[TASK on r2SCAN geometries] SiGe (F-43m) with N on 0.926% of the Si sites (2.2×10²⁰ cm⁻³), ordered alloy, periodic array of neutral dopants, at the undoped r2SCAN lattice, no spin-orbit coupling (remark: not checked against measurements): calculated mean energy of the majority-spin impurity band in the gap (above the valence band edge) = 0.51 eV, calculated bottom of the majority-spin impurity band in the gap (above the valence band edge) = 0.35 eV, calculated top of the majority-spin impurity band in the gap (above the valence band edge) = 0.56 eV, filling of the majority-spin impurity band in the gap = 96 %, share on N of the majority-spin impurity band in the gap = 13 %, share on N's neighbors of the majority-spin impurity band in the gap = 37 %
[LAK on r2SCAN geometries] InP (F-43m) with C on 6.25% of the In sites (1.2×10²¹ cm⁻³), periodic array of neutral dopants, at the undoped r2SCAN+rVV10 lattice, site symmetry 3m, no spin-orbit coupling (remark: not checked against measurements; another form is close in energy, and other methods may prefer it; the valence band edge is ill-defined): calculated mean energy of the majority-spin impurity band in the gap (above the valence band edge) = 0.47 eV, calculated bottom of the majority-spin impurity band in the gap (above the valence band edge) = 0.31 eV, calculated top of the majority-spin impurity band in the gap (above the valence band edge) = 0.55 eV, filling of the majority-spin impurity band in the gap = 100 %, share on C of the majority-spin impurity band in the gap = 27 %, share on C's neighbors of the majority-spin impurity band in the gap = 25 %
[TASK on r2SCAN+rVV10 geometries] substitutionally doped 2H-MoSe₂ (P63/mmc, Cl on Se, site fraction 6.25%, N_Cl = 2.0×10²¹ cm⁻³), bulk layered structure, periodically repeated neutral impurities, r2SCAN+rVV10 lattice of the pure host, spin-orbit coupling not included (remark: not checked against measurements; its carriers are neither clearly free nor bound): calculated mean energy of the majority-spin impurity band in the gap (above the valence band edge) = 0.97 eV, calculated bottom of the majority-spin impurity band in the gap (above the valence band edge) = 0.64 eV, calculated top of the majority-spin impurity band in the gap (above the valence band edge) = 1.36 eV, filling of the majority-spin impurity band in the gap = 87 %, share on Cl of the majority-spin impurity band in the gap = 7 %, share on Cl's neighbors of the majority-spin impurity band in the gap = 81 %
[HSE06 on r2SCAN geometries] 4H-SiC (P63mc) with Al on 2.08% of the C sites (1.0×10²¹ cm⁻³), periodic array of neutral dopants, site beside 4 Si (hexagonal), at the undoped r2SCAN lattice, site symmetry 3m, no spin-orbit coupling (remark: not checked against measurements; another form is close in energy, and other methods may prefer it; the valence band edge is ill-defined): calculated mean energy of the majority-spin impurity band in the gap (above the valence band edge) = 0.84 eV, calculated bottom of the majority-spin impurity band in the gap (above the valence band edge) = 0.77 eV, calculated top of the majority-spin impurity band in the gap (above the valence band edge) = 0.94 eV, filling of the majority-spin impurity band in the gap = 100 %, share on Al of the majority-spin impurity band in the gap = 19 %, share on Al's neighbors of the majority-spin impurity band in the gap = 29 %
[TASK on r2SCAN+rVV10 geometries] 2H-WS2 (P63/mmc) with Br on 1.56% of the S sites (5.7×10²⁰ cm⁻³), bulk layered crystal, periodic array of neutral dopants, at the undoped r2SCAN+rVV10 lattice, no spin-orbit coupling (remark: not checked against measurements; its carriers are neither clearly free nor bound): calculated mean energy of the majority-spin impurity band in the gap (above the valence band edge) = 1.28 eV, calculated bottom of the majority-spin impurity band in the gap (above the valence band edge) = 1.13 eV, calculated top of the majority-spin impurity band in the gap (above the valence band edge) = 1.40 eV, filling of the majority-spin impurity band in the gap = 65 %, share on Br of the majority-spin impurity band in the gap = 8 %, share on Br's neighbors of the majority-spin impurity band in the gap = 52 %
[HSE06 on r2SCAN geometries] heavily doped InGaZnO₄ (R3m) in which 1.4×10²¹ niobium atoms per cm³ replace 11.1% of the indium atoms, crystal with separate Ga and Zn layers, neutral dopants in a periodic supercell, undoped r2SCAN lattice parameters, C_s site symmetry, without SOC (remark: not checked against measurements; another form is close in energy, and other methods may prefer it): calculated mean energy of the majority-spin impurity band in the gap (above the valence band edge) = 2.53 eV, calculated bottom of the majority-spin impurity band in the gap (above the valence band edge) = 2.46 eV, calculated top of the majority-spin impurity band in the gap (above the valence band edge) = 2.55 eV, filling of the majority-spin impurity band in the gap = 100 %, share on Nb of the majority-spin impurity band in the gap = 77 %, share on Nb's neighbors of the majority-spin impurity band in the gap = 10 %
[HSE06 on r2SCAN geometries] 3C-SiC (F-43m) containing 1.5×10²¹ cm⁻³ of substitutional N_Si (3.12% of the Si sublattice), neutral dopant in a 3m configuration, repeated periodically, cell clamped at the dopant-free r2SCAN lattice, SO coupling ignored (remark: not checked against measurements; the valence band edge is ill-defined): calculated mean energy of the majority-spin impurity band in the gap (above the valence band edge) = 0.96 eV, calculated bottom of the majority-spin impurity band in the gap (above the valence band edge) = 0.70 eV, calculated top of the majority-spin impurity band in the gap (above the valence band edge) = 1.09 eV, filling of the majority-spin impurity band in the gap = 100 %, share on N of the majority-spin impurity band in the gap = 34 %, share on N's neighbors of the majority-spin impurity band in the gap = 32 %
[HSE06 on r2SCAN geometries] nitrogen-doped silicon (Fd-3m) with a substitutional dopant concentration of 9.2×10²⁰ cm⁻³ (1.85 at.%), neutral dopant in a 3m configuration, repeated periodically, cell clamped at the dopant-free r2SCAN lattice, SO coupling ignored (remark: not checked against measurements; another form is close in energy, and other methods may prefer it): calculated mean energy of the majority-spin impurity band in the gap (above the valence band edge) = 0.09 eV, calculated bottom of the majority-spin impurity band in the gap (above the valence band edge) = -0.07 eV, calculated top of the majority-spin impurity band in the gap (above the valence band edge) = 0.25 eV, filling of the majority-spin impurity band in the gap = 100 %, share on N of the majority-spin impurity band in the gap = 12 %, share on N's neighbors of the majority-spin impurity band in the gap = 37 %
[HSE06 on r2SCAN geometries] P63mc 4H-SiC with 1.56% substitution of C by Ga (7.6×10²⁰ cm⁻³), periodic supercell, dopant charge state q = 0, h site next to 4 Si, undoped r2SCAN cell parameters, site point group 3m, SOC not included (remark: not checked against measurements; another form is close in energy, and other methods may prefer it): calculated mean energy of the majority-spin impurity band in the gap (above the valence band edge) = 0.83 eV, calculated bottom of the majority-spin impurity band in the gap (above the valence band edge) = 0.57 eV, calculated top of the majority-spin impurity band in the gap (above the valence band edge) = 1.09 eV, filling of the majority-spin impurity band in the gap = 100 %, share on Ga of the majority-spin impurity band in the gap = 30 %, share on Ga's neighbors of the majority-spin impurity band in the gap = 24 %
[LAK on r2SCAN geometries] P42/mnm SnO₂ with [Bi_Sn] = 1.7×10²¹ cm⁻³ (6.25% of Sn sites), regularly spaced neutral dopants, constrained to the pristine r2SCAN cell, no SO coupling (remark: not checked against measurements; its carriers are neither clearly free nor bound): calculated mean energy of the majority-spin impurity band in the gap (above the valence band edge) = 1.45 eV, calculated bottom of the majority-spin impurity band in the gap (above the valence band edge) = 0.97 eV, calculated top of the majority-spin impurity band in the gap (above the valence band edge) = 1.59 eV, filling of the majority-spin impurity band in the gap = 99 %, share on Bi of the majority-spin impurity band in the gap = 31 %, share on Bi's neighbors of the majority-spin impurity band in the gap = 49 %
[r²SCAN] InP:C (F-43m, N_C = 6.1×10²⁰ cm⁻³, 3.12% of In sites), periodic array of neutral dopants, at the undoped r2SCAN+rVV10 lattice, site symmetry 3m, no spin-orbit coupling (remark: not checked against measurements; another form is close in energy, and other methods may prefer it): calculated mean energy of the majority-spin impurity band in the gap (above the valence band edge) = 0.26 eV, calculated bottom of the majority-spin impurity band in the gap (above the valence band edge) = 0.19 eV, calculated top of the majority-spin impurity band in the gap (above the valence band edge) = 0.34 eV, filling of the majority-spin impurity band in the gap = 100 %, share on C of the majority-spin impurity band in the gap = 25 %, share on C's neighbors of the majority-spin impurity band in the gap = 19 %
[r²SCAN] InP (F-43m) with C on 3.7% of the In sites (7.3×10²⁰ cm⁻³), periodic array of neutral dopants, at the undoped r2SCAN+rVV10 lattice, site symmetry 3m, no spin-orbit coupling (remark: not checked against measurements; another form is close in energy, and other methods may prefer it): calculated mean energy of the majority-spin impurity band in the gap (above the valence band edge) = 0.27 eV, calculated bottom of the majority-spin impurity band in the gap (above the valence band edge) = 0.10 eV, calculated top of the majority-spin impurity band in the gap (above the valence band edge) = 0.37 eV, filling of the majority-spin impurity band in the gap = 100 %, share on C of the majority-spin impurity band in the gap = 25 %, share on C's neighbors of the majority-spin impurity band in the gap = 22 %
[r²SCAN] SnO₂ (space group P42/mnm) with 2.08% of the Sn atoms replaced by Mo (5.7×10²⁰ cm⁻³), regularly spaced neutral dopants, constrained to the pristine r2SCAN cell, no SO coupling (remark: not checked against measurements; dopant states pin the Fermi level, so the carrier count is an estimate): calculated mean energy of the majority-spin impurity band in the gap (above the valence band edge) = 1.27 eV, calculated bottom of the majority-spin impurity band in the gap (above the valence band edge) = 1.26 eV, calculated top of the majority-spin impurity band in the gap (above the valence band edge) = 1.27 eV, filling of the majority-spin impurity band in the gap = 100 %, share on Mo of the majority-spin impurity band in the gap = 76 %, share on Mo's neighbors of the majority-spin impurity band in the gap = 8 %
[r²SCAN] P63mc 4H-SiC with 0.781% substitution of C by B (3.8×10²⁰ cm⁻³), r2SCAN cell dimensions of the dopant-free crystal, periodic neutral dopants, k site 4-fold coordinated by Si, local point group 3m, spin-orbit effects excluded (remark: not checked against measurements; another form is close in energy, and other methods may prefer it; its carriers are neither clearly free nor bound; the valence band edge is ill-defined): calculated mean energy of the majority-spin impurity band in the gap (above the valence band edge) = 0.07 eV, calculated bottom of the majority-spin impurity band in the gap (above the valence band edge) = -0.10 eV, calculated top of the majority-spin impurity band in the gap (above the valence band edge) = 0.16 eV, filling of the majority-spin impurity band in the gap = 81 %, share on B of the majority-spin impurity band in the gap = 13 %, share on B's neighbors of the majority-spin impurity band in the gap = 12 %
[LAK on r2SCAN geometries] B-substituted 3C-SiC (F-43m, 0.926% of the C sublattice, dopant concentration 4.5×10²⁰ cm⁻³), regularly spaced neutral dopants, constrained to the pristine r2SCAN cell, no SO coupling (remark: not checked against measurements; its carriers are neither clearly free nor bound; the valence band edge is ill-defined): calculated mean energy of the majority-spin impurity band in the gap (above the valence band edge) = 0.08 eV, calculated bottom of the majority-spin impurity band in the gap (above the valence band edge) = 0.04 eV, calculated top of the majority-spin impurity band in the gap (above the valence band edge) = 0.13 eV, filling of the majority-spin impurity band in the gap = 95 %, share on B of the majority-spin impurity band in the gap = 11 %, share on B's neighbors of the majority-spin impurity band in the gap = 11 %
[HSE06 on r2SCAN geometries] heavily In-doped 4H-SiC (P6_3mc) with 2.08% substitution on the C sublattice (1.0×10²¹ cm⁻³), periodic supercell, dopant charge state q = 0, h site next to 4 Si, undoped r2SCAN cell parameters, site point group 3m, SOC not included (remark: not checked against measurements; another form is close in energy, and other methods may prefer it): calculated mean energy of the majority-spin impurity band in the gap (above the valence band edge) = 1.36 eV, calculated bottom of the majority-spin impurity band in the gap (above the valence band edge) = 1.23 eV, calculated top of the majority-spin impurity band in the gap (above the valence band edge) = 1.48 eV, filling of the majority-spin impurity band in the gap = 100 %, share on In of the majority-spin impurity band in the gap = 31 %, share on In's neighbors of the majority-spin impurity band in the gap = 25 %